DFT results

DFT (r2SCAN) run on Zr2N2Te (Immm) finished: enthalpy of formation = -1.63 eV per atom
DFT (r2SCAN) run on NbCoPt6 (C2/m) finished: enthalpy of formation = -0.41 eV per atom
DFT (r2SCAN) run on CoInSn (F-43m) finished: enthalpy of formation = 0.08 eV per atom
DFT (r2SCAN) run on NiRh2B (Pnma) finished: enthalpy of formation = -0.22 eV per atom
DFT (r2SCAN) run on SrCrRuP2 (I-4m2) finished: enthalpy of formation = -0.91 eV per atom
DFT (r2SCAN) run on MgHfNiIr (F-43m) finished: enthalpy of formation = -0.63 eV per atom
r2SCAN+rVV10 run on ordered RuI1.5Cl1.5 (Pm) finished: enthalpy of formation = -0.47 eV per atom
DFT (r2SCAN) run on Na2RaSi2O6 (P2_1) finished: enthalpy of formation = -2.83 eV per atom
DFT (r2SCAN) run on La3Au4Zn2 (Amm2) finished: enthalpy of formation = -0.76 eV per atom
DFT (r2SCAN) run on LaPdZnSi2 (I-4m2) finished: enthalpy of formation = -0.80 eV per atom
r2SCAN+U run on LiZnVF6 (P321) finished: enthalpy of formation = -3.01 eV per atom
r2SCAN+rVV10 run on La6PtSe5 (C2/m) finished: enthalpy of formation = -2.10 eV per atom
r2SCAN+U run on TlFeO3 (Pnma) finished: enthalpy of formation = -1.26 eV per atom
r2SCAN+U run on ilmenite CoMnO3 finished: enthalpy of formation = -1.68 eV per atom
DFT (r2SCAN) run on Sc4AgGa3 (P4/mmm) finished: enthalpy of formation = -0.57 eV per atom
r2SCAN+rVV10 run on C16H18Cl2N2Pd (P-1) finished: enthalpy of formation = -0.12 eV per atom
DFT (r2SCAN) run on Rb2(O2)(OH) (Fmmm) finished: enthalpy of formation = -1.14 eV per atom
r2SCAN+rVV10 run on Rb3Y3NpTe8 (R-3m) finished: enthalpy of formation = -1.52 eV per atom
r2SCAN+U run on NaCeCu2F8 (I422) finished: enthalpy of formation = -2.92 eV per atom
r2SCAN+rVV10 run on Sn3PoSe8 (R-3m) finished: enthalpy of formation = -0.35 eV per atom
DFT (r2SCAN) run on Rb3TcH8 (I-42m) finished: enthalpy of formation = -0.29 eV per atom
r2SCAN+rVV10 run on Au3SnBi3 (R-3) finished: enthalpy of formation = 0.05 eV per atom
DFT (r2SCAN) run on ThRuSb2 (P4/nmm) finished: enthalpy of formation = -0.73 eV per atom
r2SCAN+rVV10 run on Tl4Ce3ScS8 (R-3m) finished: enthalpy of formation = -1.64 eV per atom